gaseous AlCl2(NH3), name: amminedichloroaluminium by ωB97M-V without VV10//ωB97X-D3(BJ) => dipole moment 5.84 D
gaseous IrH(SiHCl2)(EtCp) by ωB97X-D3(BJ) => dipole moment 3.19 D
gaseous SiH3(nBu) by PBE0-D3(BJ) => dipole moment 0.98 D, highest occupied molecular orbital (HOMO) energy -8.36 eV, computed ε_LUMO − ε_HOMO 8.18 eV, E_ZPE 385.5 kJ mol⁻¹, entropy at 298 K and standard pressure 358 J/(mol K), harmonic frequency of the mode with the highest IR intensity 2207 cm^-1
gaseous WF5Br by PBE0-D3(BJ) => dipole moment 1.25 D, highest occupied molecular orbital (HOMO) energy -9.75 eV, computed ε_LUMO − ε_HOMO 5.03 eV, E_ZPE 33.8 kJ mol⁻¹, entropy at 298 K and standard pressure 390 J/(mol K), harmonic frequency of the mode with the highest IR intensity 706 cm^-1
gaseous Cd(NMe2) by PBE0-D3(BJ) => dipole moment 1.20 D, highest occupied molecular orbital (HOMO) energy -5.45 eV, computed ε_LUMO − ε_HOMO 2.75 eV, E_ZPE 208.0 kJ mol⁻¹, entropy at 298 K and standard pressure 344 J/(mol K), harmonic frequency of the mode with the highest IR intensity 2963 cm^-1
gaseous RuH(OB(OSiH3)2)(C2H5)Cp(CO) by ωB97X-D3(BJ) (remark: a species has a lower, rearranged form) => dipole moment 5.26 D
gaseous Si(OH)3(OCH(CH3)2) by ωB97X-D3(BJ) => dipole moment 0.52 D
gaseous RhCp(CO)(PEt3) by PBE0-D3(BJ) => dipole moment 3.94 D, highest occupied molecular orbital (HOMO) energy -5.11 eV, computed ε_LUMO − ε_HOMO 4.74 eV, E_ZPE 771.8 kJ mol⁻¹, entropy at 298 K and standard pressure 579 J/(mol K), harmonic frequency of the mode with the highest IR intensity 2037 cm^-1
isolated neutral Rb–Mo diatomic system, μ < 0 if Mo is δ−, lowest-energy electronic solution found by scalar-relativistic r2SCAN => permanent dipole moment (PDM) at R = 0.3 Å -1.62 D, permanent dipole moment (PDM) at R = 0.4 Å 4.01 D, permanent dipole moment (PDM) at R = 0.45 Å -0.06 D, permanent dipole moment (PDM) at R = 0.5 Å -0.46 D, permanent dipole moment (PDM) at R = 0.6 Å -1.27 D, permanent dipole moment (PDM) at R = 0.7 Å -1.52 D
gaseous SiBr3I by PBE0-D3(BJ) => electric dipole moment 0.28 D, highest occupied molecular orbital energy -8.11 eV, computed HOMO–LUMO separation 6.07 eV, ZPVE 13.0 kJ mol⁻¹, entropy S°(T) at T = 298 K 393 J/(mol K)
isolated neutral B–Pt diatomic system, μ < 0 if Pt is δ−, lowest-energy electronic solution found by scalar-relativistic r2SCAN => permanent dipole moment (PDM) at R = 0.5 Å -1.70 D, permanent dipole moment (PDM) at R = 0.6 Å -1.64 D, permanent dipole moment (PDM) at R = 0.7 Å -2.39 D, permanent dipole moment (PDM) at R = 0.8 Å -0.51 D, permanent dipole moment (PDM) at R = 0.9 Å -0.42 D, permanent dipole moment (PDM) at R = 1 Å 0.00 D
isolated neutral Fe–Cs diatomic system, μ < 0 if Cs is δ−, lowest-energy electronic solution found by scalar-relativistic r2SCAN => permanent dipole moment (PDM) at R = 2.2 Å 6.27 D, permanent dipole moment (PDM) at R = 2.4 Å 6.59 D, permanent dipole moment (PDM) at R = 2.6 Å 6.79 D
isolated neutral In–Tl diatomic system, μ < 0 if Tl is δ−, lowest-energy electronic solution found by scalar-relativistic r2SCAN => permanent dipole moment (PDM) at R = 1.5 Å 0.23 D, permanent dipole moment (PDM) at R = 1.6 Å 0.25 D, permanent dipole moment (PDM) at R = 1.8 Å 0.21 D, permanent dipole moment (PDM) at R = 2 Å 0.17 D, permanent dipole moment (PDM) at R = 2.2 Å 0.14 D, permanent dipole moment (PDM) at R = 2.4 Å 0.15 D
gaseous PGMEA, name: 1-methoxy-2-propyl acetate by ωB97M-V without VV10//ωB97X-D3(BJ) => dipole moment 2.16 D, mean electronic polarisability at zero frequency 13.2 Å^3
isolated neutral H–Lu diatomic system, μ < 0 if Lu is δ−, lowest-energy electronic solution found by scalar-relativistic r2SCAN => permanent dipole moment (PDM) at R = 0.3 Å 0.18 D, permanent dipole moment (PDM) at R = 0.35 Å 0.18 D, permanent dipole moment (PDM) at R = 0.4 Å 0.20 D, permanent dipole moment (PDM) at R = 0.45 Å 0.24 D, permanent dipole moment (PDM) at R = 0.5 Å 0.31 D, permanent dipole moment (PDM) at R = 0.6 Å 0.23 D
isolated neutral B–Mo diatomic system, μ < 0 if Mo is δ−, lowest-energy electronic solution found by scalar-relativistic r2SCAN => permanent dipole moment (PDM) at R = 0.9 Å -0.60 D, permanent dipole moment (PDM) at R = 1 Å 2.53 D, permanent dipole moment (PDM) at R = 1.1 Å 3.69 D, permanent dipole moment (PDM) at R = 1.2 Å 4.17 D, permanent dipole moment (PDM) at R = 1.3 Å 3.95 D, permanent dipole moment (PDM) at R = 1.4 Å 4.21 D